At the HSE06+rVV10 on r²SCAN+rVV10 geometries level, single In atom on suspended 1H-MoS2 monolayer with a nearest opposite-face pair of S vacancies at 6% biaxial tension (landing site, 79 atoms in the sheet supercell) shows a highest filled level relative to the vacuum (on the atom's side) of -5.99 eV and a lowest empty level relative to the vacuum (on the atom's side) of -5.49 eV.
According to r²SCAN+rVV10, individual Zn atom on a free-standing 1H-WSe2 membrane with a defect cut from its upper face by removing one W and three Se atoms bonded to it (adsorbed from above, 77-atom sheet supercell) has a highest filled level relative to the vacuum (on the atom's side) of -5.26 eV and a lowest empty level relative to the vacuum (on the atom's side) of -4.62 eV.
According to HSE06+rVV10 on r²SCAN+rVV10 geometries, Cs/1T-ZrS2 monolayer with one upper-face S monovacancy (one Cs atom, no substrate) (adsorbed from above, 47-atom sheet supercell) (remark: the spin state depends on the k-mesh) has a highest filled level relative to the vacuum (on the atom's side) of -4.31 eV and a lowest empty level relative to the vacuum (on the atom's side) of -4.02 eV.
At the HSE06+rVV10 on r²SCAN+rVV10 geometries level, Zr/1H-WS2 free-standing monolayer with two adjacent top-face S monovacancies (one Zr atom) (adsorbed from above, 79-atom sheet supercell) shows a highest filled level relative to the vacuum (on the atom's side) of -5.61 eV and a lowest empty level relative to the vacuum (on the atom's side) of -4.03 eV.
According to r²SCAN+rVV10, one Ti atom on free-standing monolayer 1H-MoTe2 with one Te vacancy in the upper face (where it lands from above, in a periodic sheet of 62 atoms) has a highest filled level relative to the vacuum (on the atom's side) of -4.84 eV and a lowest empty level relative to the vacuum (on the atom's side) of -3.80 eV.
According to HSE06+rVV10 on r²SCAN+rVV10 geometries, one scandium atom on free-standing monolayer 1H-MoSe2 with oxygen in place of one selenium of the upper face (adsorbed from above, 81-atom sheet supercell) has a highest filled level relative to the vacuum (on the atom's side) of -4.35 eV and a lowest empty level relative to the vacuum (on the atom's side) of -3.63 eV.